Simulation summary

TiVB2 in No. 38, 3 + 3 superlattice by PET-OMAD-S (machine-learned potential) → E_form -0.88 eV atom⁻¹
Ba2Ag4Zn2SiGe in No. 31, 2 + 2 superlattice by PET-OMat-S (machine-learned potential) (remark: doubtful: it relaxed to a cell whose proportions differ from the given one's by over 8%) → E_form -0.20 eV atom⁻¹
diniobium carbide (Nb2C) in No. 164 by r2SCAN → E_form -0.62 eV atom⁻¹; vs observed: Nb2C (phase not stated): formation enthalpy -45.4 kcal/mol (298 K)
Pd4Ag2ZnHg in No. 123, 1 + 1 superlattice by r2SCAN → E_form -0.24 eV atom⁻¹
3R-molybdenum diselenide by LDA (remark: doubtful: it includes the strain energy of another functional's geometry) → E_form -0.72 eV atom⁻¹; vs observed: MoSe2 (P63/mmc): formation enthalpy -234.4 kJ/mol (298 K, fluorine combustion calorimetry)
BaSrSn2N4 in No. 17, 2 + 2 superlattice by PET-OMat-S (machine-learned potential) → E_form -0.34 eV atom⁻¹
In3Ga3P4As2 in No. 21, 1 + 1 superlattice by PBEsol → E_form -0.26 eV atom⁻¹
SiGeS4 in No. 164, 1 + 1 superlattice by SCAN (remark: doubtful: it includes the strain energy of another functional's geometry) → E_form -0.45 eV atom⁻¹
MoWAg2CuAl3 in No. 99, 1 + 1 superlattice by PBEsol → E_form 0.17 eV atom⁻¹
Ta2S in No. 129 by HSE06+D3(BJ) → E_form -0.82 eV atom⁻¹
MgZnSi in No. 131, 1 + 1 superlattice by HSE06 → E_form -0.01 eV atom⁻¹
VWNi8 in Pmmn, 2 + 2 superlattice by PBEsol → E_form -0.08 eV atom⁻¹
BaSrNi2Zn2Si2Ge2 in No. 3, 2 + 2 superlattice by PBEsol → E_form -0.42 eV atom⁻¹
Po3AsP in No. 13, 2 + 2 superlattice by r2SCAN+D3(BJ) → E_form 0.18 eV atom⁻¹
Pd2AgSn in No. 225 by vdW-DF3-opt2 → E_form -0.38 eV atom⁻¹
LuScH2Br4 in No. 164, 2 + 2 superlattice by rev-vdW-DF2 → E_form -1.61 eV atom⁻¹
Hf2GaB in R3m by r2SCAN → E_form -0.46 eV atom⁻¹
PrFeSi2 in No. 63 by PBEsol → E_form -0.74 eV atom⁻¹
Hf2B in No. 166 by r2SCAN → E_form -0.52 eV atom⁻¹
Mo2IrCo in No. 139 by RPA@r2SCAN → E_form -0.10 eV atom⁻¹
TaAlSi in No. 31, 2 + 2 superlattice by HSE06 (remark: doubtful: it includes the strain energy of another functional's geometry) → E_form -0.29 eV atom⁻¹
U2SbAsSe2 in No. 11, 2 + 2 superlattice by r2SCAN → E_form -1.28 eV atom⁻¹
Ca2CdZnS4 in No. 25 by HSE06 → E_form -1.38 eV atom⁻¹
Cu2GeTeSe2 in No. 36 by PBEsol+D3(BJ) (remark: doubtful: it includes the strain energy of another functional's geometry) → E_form -0.08 eV atom⁻¹
Ga4P2AsSb in I-4 by LDA (remark: doubtful: it includes the strain energy of another functional's geometry) → E_form -0.28 eV atom⁻¹
HfZrIr3Ni3 in No. 47, 2 + 2 superlattice by r2SCAN → E_form -0.65 eV atom⁻¹
TaRhCuNi3 in R3m by PET-OMat-S (machine-learned potential) → E_form -0.24 eV atom⁻¹
Y6Ru4ZnCd in No. 123, 2 + 2 superlattice by PBEsol → E_form -0.33 eV atom⁻¹
NbCu2 in Fd-3m by LDA (remark: doubtful: it includes the strain energy of another functional's geometry) → E_form 0.11 eV atom⁻¹
YLu in P-3m1, 4 + 4 superlattice by HSE06 → E_form 0.00 eV atom⁻¹
NaCuZrS3 in No. 63 by PBEsol → E_form -1.26 eV atom⁻¹
ZrIr2Sn in Cmcm by vdW-DF-cx (remark: doubtful: it includes the strain energy of another functional's geometry) → E_form -0.55 eV atom⁻¹